Calculations on PtZrSi4 [Amm2, #38] with LDA yield a density of states within about 0.2 eV of the Fermi level of 0.472 states/eV per atom. With PBEsol, we obtain for MoTaSe2Te2 [P-6m2, #187] a density of states within about 0.2 eV of the Fermi level of 0.843 states/eV per atom. With vdW-DF, we obtain for Cd2BaSb2 [P-3m1, #164] a density of states within about 0.2 eV of the Fermi level of 0.069 states/eV per atom, a shear modulus (Hill average) of 15.35 GPa, a Young's modulus (Hill average) of 39.84 GPa, an elastic constant C11 of 59.22 GPa, an elastic constant C12 of 20.72 GPa and an elastic constant C13 of 20.82 GPa. Calculations on VTiTaC3 [I4mm] (+1.6% biaxial strain in the (001) plane) with PBEsol yield a density of states within about 0.2 eV of the Fermi level of 0.443 states/eV per atom, an energy relative to the unstrained cell of 11.24 meV/atom and a mean in-plane stress, positive in tension of 10.89 GPa. Calculations on TaSTe [P-6m2, #187] with LDA yield a density of states within about 0.2 eV of the Fermi level of 1.100 states/eV per atom. With PW91, we obtain for GaAgOS [Pmm2, #25] (-3.6% biaxial strain in the (010) plane, other dimensions held) a density of states within about 0.2 eV of the Fermi level of 0.119 states/eV per atom, an energy relative to the unstrained cell of 29.94 meV/atom and a mean in-plane stress, positive in tension of -8.072 GPa. Calculations on Zr2CN [P4/mmm, #123] (+3% biaxial strain in the (100) plane, other dimensions held) with PBE yield a density of states within about 0.2 eV of the Fermi level of 0.271 states/eV per atom, a mean Fermi velocity of 7.708 10⁵ m/s, an energy relative to the unstrained cell of 38.84 meV/atom and a mean in-plane stress, positive in tension of 15.24 GPa. With PBE+D4, we obtain for ZnMg [P-6m2, #187] (+1.5% biaxial strain in the (0001) plane) a density of states within about 0.2 eV of the Fermi level of 0.317 states/eV per atom, a mean Fermi velocity of 11.06 10⁵ m/s, an energy relative to the unstrained cell of 1.744 meV/atom and a mean in-plane stress, positive in tension of 1.151 GPa. Calculations on Ta4ZrC5 [R-3m, #166] (+1.6% uniaxial strain along [0001]) with r²SCAN yield a density of states within about 0.2 eV of the Fermi level of 0.277 states/eV per atom, an energy relative to the unstrained cell of 4.183 meV/atom and a uniaxial stress, positive in tension of 7.207 GPa. With GFN1-xTB (tight binding), we obtain for GeSi3C3Sn [Pmm2] (+3% uniaxial strain along [100]) a density of states within about 0.2 eV of the Fermi level of 0.175 states/eV per atom, an energy relative to the unstrained cell of 7.549 meV/atom and a uniaxial stress, positive in tension of 6.309 GPa. With PBE, we obtain for NbZrPb2O6 [P4mm, #99] a density of states within about 0.2 eV of the Fermi level of 0.274 states/eV per atom. Calculations on In3NiPd [P3m1, #156] with r²SCAN yield a density of states within about 0.2 eV of the Fermi level of 0.284 states/eV per atom.